Calculated properties

HfNi$_2$Si$_2$ on a diamond (110) substrate by r²SCAN → interface energy 4.17 J/m²
ZrO$_2$ (001) (P4$_2$/nmc) with a LaNi$_2$ (100) (Fd-3m) overlayer by r2SCAN+rVV10 → shortest distance across 2.04 Å, interface dipole -0.77 eV
TaMoN on a β-Ga$_2$O$_3$ (100) substrate by r2SCAN with HSE06 band edges (remark: this method failed its lab check) → electron barrier 0.35 eV, hole barrier 3.84 eV
P6/mmm LaZn5(0001) on R-3c RhF3(01-12) by r2SCAN+rVV10 with HSE06 band edges (remark: this method failed a lab check: a barrier's change between two metals on one substrate) → electron barrier 1.32 eV, hole barrier 1.88 eV